Cu3Li in Pm-3m, cubic
functional: hybrid DFT (HSE06)
volume: 12 A^3/atom

HfZrTaS6 in P3m1, trigonal, under 2 GPa pressure
functional: TASK
calculated band-gap energy: 0.0 eV

KAlTe2 in P42/m, tetragonal, (001) biaxial strain, ε∥ = +3%, ε⊥ = 0
functional: M08-SO
calculated minimum vertical band gap: 4.781 eV

CuZnGa2 in Cmcm, -3% biaxial strain in the (010) plane, other dimensions held
functional: DFT (r2SCAN)
mean density of states in a window of roughly ±0.2 eV centred on EF: 0.230 states/eV per atom
elastic strain energy: 19.45 meV per atom
⟨σ∥⟩ (tension positive): -7.156 GPa

Ga3Al2P3As2 in R3m, rhombohedral
functional: DFT (r2SCAN)
calculated minimum vertical band gap: 1.702 eV

Sr2ScAuO6 in Fm-3m, cubic, under 9 GPa pressure
functional: DFT (LDA)
remark: doubtful
effective mass of electrons: 0.51 mₑ

ScAl2CNO in R-3m, rhombohedral
functional: DFT (PBEsol)
calculated band-gap energy: 0.2 eV

LaCuSn2 in Cmcm, orthorhombic
functional: MACE-MPA-0 (machine-learned potential)
volume: 25 A^3/atom

Fe (iron) in Fm-3m, cubic, +1.2% shear deformation between [001] and [110]
functional: PBEsol+SOC
magnetic moment: 0.4 μB per atom
measured: unstrained Fe (Im-3m): saturation moment per atom = 2.217 μB

Hg2ZnSeTe2 in P3m1, trigonal, under 2 GPa pressure
functional: vdW-DF
volume: 33 A^3/atom

TiIr3SiGe in P-6m2, hexagonal, at the lattice parameters of TiNi3SiGe
functional: DFT (PBEsol)
mean density of states in a window of roughly ±0.2 eV centred on EF: 0.799 states/eV per atom

MgHgSe2 in P-4m2, tetragonal
functional: hybrid DFT (HSE06)
calculated minimum vertical band gap: 1.331 eV

BaYLiS3 in P21/m, monoclinic
functional: LAK
remark: doubtful: it includes the strain energy of another functional's geometry
formation energy per atom: -2.3 eV per atom

Ni3Ag2In in C2, monoclinic, under 20 GPa pressure
functional: DFT (r2SCAN)
mean density of states in a window of roughly ±0.2 eV centred on EF: 0.634 states/eV per atom

Ni in Fm-3m, -1.5% uniaxial strain along [111]
functional: OFR2
magnetic moment: 0.7 μB per atom
measured: unstrained Ni (Fm-3m): saturation moment per atom = 0.62 μB (0 K)

MgPd5Zn2 in I4/mmm, tetragonal
functional: PET-MAD-S 1.6 (machine-learned potential)
formation energy per atom: -0.6 eV per atom

TlPbI2Br in Pmmm, orthorhombic, under 1.5 GPa pressure
functional: PET-OMAD-S (machine-learned potential)
volume: 37 A^3/atom

AgMg5 in I4/mcm, tetragonal
functional: DFT (PBEsol)
lowest zone-center optical phonon frequency (negative if imaginary): 65.50 cm^-1

Pt2AgCu3 in P4/mmm, tetragonal
functional: DFT (r2SCAN)
volume: 14 A^3/atom

Hf3Pd2Al3 in P-62m, hexagonal, -2% axial strain in the [1-100] direction
functional: DFT (r2SCAN)
volume: 18 A^3/atom

LaAsSb in P4/nmm
functional: DFT (PBEsol)
formation energy per atom: -0.9 eV per atom

He (helium) in P63/mmc, hexagonal
functional: r2SCAN+D3(BJ)
remark: doubtful: two programs disagree under rVV10
volume: 46 A^3/atom

Nb7Mo in P4/mmm, tetragonal, (110) plane strained biaxially by -0.75%
functional: vdW-DF-C09
mean density of states in a window of roughly ±0.2 eV centred on EF: 1.272 states/eV per atom

Ga2Al4As5P in P3m1, trigonal
functional: DFT (r2SCAN)
formation energy per atom: -0.6 eV per atom

NbNO2F6 in C2/m, at 1 GPa
functional: MACE-MPA-0+D3(BJ) (machine-learned potential)
remark: doubtful: it relaxed to a cell whose proportions differ from the given one's by over 8%
volume: 14 A^3/atom

Nb2Mo2SeTe7 in P3m1
functional: DFT (LDA)
mean density of states in a window of roughly ±0.4 eV centred on EF: 0.502 states/eV per atom

Fe3MnNi12 in P4/mmm
functional: HISS
magnetic moment: 1.5 μB per atom

Ba4Se3 in R-3m, rhombohedral
functional: PET-OMat-S (machine-learned potential)
formation energy per atom: -1.7 eV per atom

KLiSn4I10 in I422
functional: DFT (PBEsol)
remark: doubtful
effective mass of electrons: 0.31 mₑ

Hf5Fe in C2/m, monoclinic
functional: DFT (PBEsol)
formation energy per atom: -0.1 eV per atom

Au2InGa2 in P63/mmc, hexagonal, +3% axial strain in the [0001] direction
functional: DFT (r2SCAN)
average strain perpendicular to the loading direction: -0.942 %

Sr2NiSeO6 in I4/m
functional: DFT (PBEsol)
remark: not the ground state
volume: 11 A^3/atom